Calculated properties

When Sc16MnCu32Ga15 in Im-3m is calculated with r2SCAN meta-GGA, the shear modulus is 45 GPa and the Young's modulus E is 119 GPa.

When Au2S in Pn-3m is calculated with HSEsol, the E_f is -0.07 eV per atom.

When Th2Ni5Rh5 in Pmmm is calculated with r2SCAN meta-GGA, the E_f is -0.47 eV per atom.

We ran r2SCAN meta-GGA on spinel ZnRh2O4 and found that its E_f is -1.15 eV per atom.

We ran r2SCAN+rVV10 on In2SeS5 in P1 and found that its minimum energy separation to the next conduction band for states near the CBM is 0.18 eV, its electron effective mass in the lightest direction is 0.97 m_0, its electron effective mass in the heaviest direction is 9.38 m_0, its abs(Ec↑ − Ec↓) is 0.00 eV, its energy separation to the next conduction band at the CBM is 0.52 eV and its closest approach in energy of the top valence band to the next lower band around the VBM is 0.11 eV.

When Ti6PdSn (210) in Pm-3 is calculated with r2SCAN meta-GGA, the H adsorption energy (r2SCAN) is -1.53 eV.

When MgAl2As2 in R-3m is calculated with r2SCAN meta-GGA, the shear modulus is 41 GPa and the Young's modulus E is 103 GPa.

We ran HSE06+D3 on TaTe7S16 in R-3m and found that its crystal density is 4.74 g/cm3 and its E_compound − E_competing phases is 157 meV atom⁻¹.